First-principles data

rev-vdW-DF2 predicts that the band of the antisymmetric Zn-O stretch of O bonded to Hf and two Zn (one mode per cell) at the reacting site before the step O-HfCl3* + H2O → O-HfCl2(OH)* + HCl (earlier: HfCl4 binds at O-H and loses Cl as HCl) on amorphous InGaZnO4 with 6.9 OH per nm² (1.2 nm² cell) (remark: such values missed their lab check in r2SCAN+rVV10; one small patch, and a learned potential made the glass; other bonds also changed, which the equation doesn't show) has a harmonic frequency of 455 cm⁻¹.

r2SCAN+rVV10 predicts that the band of the bend of OH bonded to Si (mixed with the Si-O stretch of OH bonded to Si; motion of the slab's own bonds; the 2nd highest in wavenumber of 3 such; one mode per cell) at the reacting site before the step Hf-O-H* + HfCl4 → Hf-O-HfCl3* + HCl (earlier: HfCl4 binds at O-H and loses Cl as HCl, then H2O replaces the grafted group's Cl with OH, releasing HCl (three times)) on OH-terminated α-cristobalite SiO2(101) with 4.9 single Si-OH groups per nm² (in-plane cell area of 1.6 nm²) (remark: such values missed their lab check in r2SCAN+rVV10) has a harmonic frequency of 987 cm⁻¹.

PBEsol at r2SCAN's lattice predicts that B incorporated on the Mg sublattice complexed with Ti incorporated on the Mg sublattice in MgO (magnesium oxide) (charge +1, C1 symmetry, local vibrational mode: the highest of 4, mainly a stretch of O-B) (remark: its lab check passed, but had no case like this) has a harmonic vibrational frequency of 1147 cm⁻¹.

rev-vdW-DF2 predicts that the band of the antisymmetric C-H stretch of CH3 bonded to N (the lower in wavenumber of 2 such; 2 modes per cell) at the reacting site after the step SiMe2(NMe2)2 → SiMe2(NMe2)* + NMe2* on bare α-Al2O3(0001) slab (in-plane cell area of 1.4 nm²) (remark: such values missed their lab check in r2SCAN+rVV10; other bonds also changed, which the equation doesn't show; the product may have lower forms) has a harmonic vibrational frequency (intensity-weighted average) of 2990 cm⁻¹.

PBEsol at r2SCAN's lattice gives P incorporated on the Si sublattice complexed with interstitial F in zinc-blende GeSi (an ordered alloy, charge 0, Cs symmetry, local vibrational mode: the 2nd highest of 7, mostly of atoms other than the defect's F and P) a vibrational wavenumber in the harmonic approximation using a cell with 64 sites and a single k point of 419 cm⁻¹.

PBEsol predicts that the band of the bend of NH bonded to Hf and Si (one mode per cell) at the reacting site after the step N-H* + Hf(NMe2)4 → N-Hf(NMe2)3* + HNMe2 on amorphous Si3N4 with 4.3 NH2 and 4.3 NH per nm² (1.2 nm² cell) (remark: such values missed their lab check in r2SCAN+rVV10; one small patch, and a learned potential made the glass; the product may have lower forms) has a harmonic frequency of 1013 cm⁻¹.

PBEsol at r2SCAN's lattice gives B incorporated on the Si sublattice complexed with interstitial O in 4H-silicon carbide (P63mc, hexagonal) (4H polytype, charge -1, Cs symmetry, local vibrational mode: the highest of 5, shared by the defect's O and B) a harmonic vibrational frequency of 1213 cm⁻¹.

HSE06 at r2SCAN's lattice gives La incorporated on the Zr sublattice complexed with Si incorporated on the Hf sublattice in HfZrO4 (HZO) (Pc, monoclinic) (polar orthorhombic phase, Hf and Zr in alternate (001) planes, charge -1, C1 symmetry, local vibrational mode: the 2nd highest of 3) (remark: its lab check passed, but had no case like this; may lie within the host's longitudinal optical band) a harmonic vibrational frequency of 837 cm⁻¹.

rev-vdW-DF2 gives the band of the Ge-Si stretch of SiH2 bonded to Cl and Ge (one mode per cell) at the reacting site before the step SiH2Cl* → SiH* + HCl(g) (at two bonded surface atoms (Ge-SiH2Cl and Ge-H)) on H-terminated Si(110) (apart from the reaction site) (in-plane cell area of 1.3 nm²) (remark: less sure, as it couples to atoms that were held) a harmonic frequency of 324 cm⁻¹.

r2SCAN gives Si on In's site next to a vacancy of In in zinc-blende InP (F-43m) (charge -1, C1 symmetry, local vibrational mode: the 4th highest of 7, mostly of atoms other than the defect's Si, in a phonon gap) (remark: its lab check passed, but had no case like this; a nearby empty level may soften the modes too much) a harmonic vibrational frequency of 272 cm⁻¹.

r2SCAN+rVV10 gives the band of the bend of OH bonded to two Hf (the higher in wavenumber of 2 such; 3 modes per cell) at the reacting site before the step N-H* + MoO2Cl2 → N-MoO2Cl* + HCl on aminated monoclinic HfO2(001), with 3.8 bridging NH2 and 3.8 bridging OH per nm² (1.1 nm² cell) (remark: such values missed their lab check in r2SCAN+rVV10) a harmonic vibrational frequency (intensity-weighted average) of 1212 cm⁻¹ and an ω_harm (D in place of H) of 874 cm⁻¹.

rev-vdW-DF2 gives the band of the symmetric Mo-O stretch of OH bonded to three Mo (one mode per cell) at the reacting site before the step OH* → O* + H* (earlier: OH is adsorbed alone) on bare Mo(110) (1.1 nm² cell) (remark: such values missed their lab check in r2SCAN+rVV10) a harmonic frequency of 444 cm⁻¹.

PBEsol at r2SCAN's lattice gives B incorporated on the Ga sublattice complexed with a missing N atom in GaN (gallium nitride) (charge +1, C3v symmetry, local vibrational mode: the 2nd highest of 5, mostly of atoms other than the defect's B) a harmonic vibrational frequency of 787 cm⁻¹.

r2SCAN+rVV10 gives the band of the skeletal bend at B bonded to two F and Ir (mixed with the Ir-F stretch of F bonded to Ir; the lower in wavenumber of 2 such; one mode per cell) at the reacting site before the step F* + BF2* → BF3 (earlier: BF3 dissociates at its bond to F) on bare Ir(111) (1.0 nm² cell) (remark: such values missed their lab check in r2SCAN+rVV10) a harmonic frequency of 438 cm⁻¹.

r2SCAN gives a missing O atom complexed with interstitial H in cubic scandium oxide (Ia-3, cubic) (charge -1, C1 symmetry, local vibrational mode: the highest of 3) a harmonic vibrational frequency of 1517 cm⁻¹, a vibrational wavenumber in the harmonic approximation using a cell with 80 sites and a single k point of 1559 cm⁻¹ and a harmonic frequency with the defect's H replaced by D of 1080 cm⁻¹.

r2SCAN+rVV10 predicts that the band of the skeletal bend at N bonded to two C and two W (mixed with the rock of CH3 bonded to N; symmetric W-N stretch of N bonded to two C and two W; the higher in wavenumber of 2 such; one mode per cell) at the reacting site after the step SiMe3(NMe2) → SiMe3* + NMe2* on (2×1)-O on W(110), 0.5 ML, threefold hollow adsorption (in-plane cell area of 1.1 nm²) (remark: such values missed their lab check in r2SCAN+rVV10; the product may have lower forms) has a harmonic frequency of 540 cm⁻¹ and an ω_harm (D in place of H) of 461 cm⁻¹.

r2SCAN gives Na on In's site in bixbyite In2O3 (Ia-3) (charge 0, C2 symmetry, local vibrational mode: the only one, mainly a stretch of O-O) (remark: its lab check passed, but had no case like this) a harmonic vibrational frequency of 807 cm⁻¹, a harmonic frequency ω with the defect oxygen atom labeled as ¹⁸O instead of ¹⁶O of 784 cm⁻¹ and an ω_harm (¹⁶O → ¹⁸O at an O 1.51 Å from the defect O) of 784 cm⁻¹.

r2SCAN gives Si incorporated on the Ge sublattice complexed with Si incorporated on the Ge sublattice in alpha-quartz germanium dioxide (charge 0, C1 symmetry, local vibrational mode: the 14th highest of 16, in a phonon gap) (remark: its lab check passed, but had no case like this) a harmonic vibrational frequency of 390 cm⁻¹ and a harmonic frequency with ³⁰Si replacing ²⁸Si at both Si sites of the defect of 388 cm⁻¹.

r2SCAN+rVV10 gives a gain peak (mostly the symmetric C-H stretch of CH3 bonded to N; the lower in wavenumber of 2 such) in the infrared difference spectrum (after less before, reacting groups only, field normal to the surface, 20 cm-1 line width) of the step Hf(NMe2)4 → Hf(NMe2)3* + NMe2* on bare Al(111) (1.1 nm² cell) (remark: such values missed their lab check in r2SCAN+rVV10; the product may have lower forms) a harmonic frequency of 2903 cm⁻¹.

rev-vdW-DF2 predicts that the band of the torsion of OH bonded to Ti (the lower in wavenumber of 2 such; 2 modes per cell) on hydroxylated anatase TiO2(001) with 4.7 terminal OH groups per nm² (in-plane cell area of 1.3 nm²) (remark: such values missed their lab check in r2SCAN+rVV10; the real surface's full reconstruction is left out) has a harmonic vibrational frequency (intensity-weighted average) of 545 cm⁻¹.

RPBE at r2SCAN's lattice predicts that Si incorporated on the Al sublattice complexed with a missing Al atom in AlN (aluminum nitride) (charge -2, C1 symmetry, local vibrational mode: the only one, mainly a stretch of N-Si) has a harmonic vibrational frequency of 973 cm⁻¹.

r2SCAN+rVV10 predicts that the band of the twist of NH2 bonded to two Rh (2 modes per cell) at the reacting site after the step N2H4 → NH2* + NH2* (N2H4 dissociates at its N-N bond) on bare Rh(111) (1.0 nm² cell) (remark: such values missed their lab check in r2SCAN+rVV10; the product may have lower forms) has a harmonic vibrational frequency (intensity-weighted average) of 659 cm⁻¹ and an ω_harm (D in place of H) of 468 cm⁻¹.

RPBE at r2SCAN's lattice gives a Ga antisite on the As site complexed with interstitial Li in GaAs (gallium arsenide) (charge 0, Cs but nearly C3v symmetry, local vibrational mode: the 3rd highest of 4) a vibrational wavenumber in the harmonic approximation using a cell with 64 sites and a single k point of 367 cm⁻¹.

r2SCAN gives Al incorporated on the Zn sublattice complexed with N incorporated on the Se sublattice in ZnSe (zinc selenide) (charge 0, C3v symmetry, local vibrational mode: the 3rd highest of 4) a harmonic vibrational frequency of 330 cm⁻¹, a vibrational wavenumber in the harmonic approximation using a cell with 64 sites and a single k point of 332 cm⁻¹ and a harmonic frequency ω with nitrogen-15 substituted for the defect's nitrogen-14 atom of 328 cm⁻¹.

r2SCAN predicts that N incorporated on the O sublattice complexed with P incorporated on the Si sublattice in zircon (ZrSiO4) (charge -2, Cs symmetry, local vibrational mode: the 3rd highest of 3, in a phonon gap) (remark: its lab check passed, but had no case like this) has a harmonic vibrational frequency of 757 cm⁻¹, a harmonic frequency ω with nitrogen-15 substituted for the defect's nitrogen-14 atom of 750 cm⁻¹ and a harmonic frequency ω with an O atom 2.56 Å away from the defect's N labeled as ¹⁸O instead of ¹⁶O of 740 cm⁻¹.

HSE06 predicts that a P substitutional complexed with a Sn substitutional in Ge (germanium) (at the measured lattice, charge +1, C3v symmetry, local vibrational mode: the highest of 2, 2-fold degenerate) has a vibrational wavenumber in the harmonic approximation using a cell with 64 sites and a single k point of 352 cm⁻¹.

PBEsol predicts that the band of the torsion of CH3 bonded to Si (mixed with the rock of CH3 bonded to Si; one mode per cell) at the reacting site after the step SiMe3(NMe2) → SiMe3* + NMe2* on bare β-Ga2O3(010) (1.4 nm² cell) (remark: such values missed their lab check in r2SCAN+rVV10; the product may have lower forms; less sure, as it couples to atoms that were held) has a harmonic frequency of 301 cm⁻¹.

PBEsol at r2SCAN's lattice predicts that B incorporated on the Si sublattice complexed with Y incorporated on the Hf sublattice in hafnon (hafnium silicate) (charge 0, Cs symmetry, local vibrational mode: the 2nd highest of 3) (remark: its lab check passed, but had no case like this; may lie within the host's longitudinal optical band) has a harmonic vibrational frequency of 1146 cm⁻¹.

r2SCAN predicts that interstitial H complexed with interstitial H in AlAs (aluminum arsenide) (charge 0, nearly D2d symmetry, local vibrational mode: the 2nd highest of 3, mainly a rattling of the whole H2 molecule, 2-fold degenerate) has a harmonic vibrational frequency of 702 cm⁻¹, a vibrational wavenumber in the harmonic approximation using a cell with 64 sites and a single k point of 706 cm⁻¹ and a harmonic frequency with both H atoms of the defect replaced by D of 501 cm⁻¹.

RPBE at r2SCAN's lattice gives Be incorporated on the Ga sublattice complexed with Si incorporated on the In sublattice in CuAu-I ordered As2GaIn (P-4m2, tetragonal) (In and Ga in alternate (001) planes (the real alloy is mostly random), charge 0, C1 symmetry, local vibrational mode: the highest of 6) a vibrational wavenumber in the harmonic approximation using a cell with 64 sites and a single k point of 490 cm⁻¹.

RPBE at r2SCAN's lattice predicts that Al incorporated on the La sublattice complexed with a missing O atom in hexagonal lanthanum oxide (P-3m1, trigonal) (charge +2, at a 6-fold site of O, 4-fold site of O and a 4-fold site of O, C1 symmetry, local vibrational mode: the highest of 4) (remark: its lab check passed, but had no case like this) has a harmonic vibrational frequency of 642 cm⁻¹.

r2SCAN+rVV10 gives the band of the symmetric C-H stretch of CH3 bonded to Si (3 modes per cell) at the reacting site after the step O-H* + SiMe3(NMe2) → O-SiMe3* + HNMe2 on hydroxylated bixbyite Y2O3(111), with 3.1 bridging OH per nm² (1.9 nm² cell) (remark: such values missed their lab check in r2SCAN+rVV10; the product may have lower forms) a harmonic vibrational frequency (intensity-weighted average) of 2968 cm⁻¹, an anharmonic vibrational frequency in the Morse approximation of 2838 cm⁻¹ and an ω_harm (D in place of H) of 2134 cm⁻¹.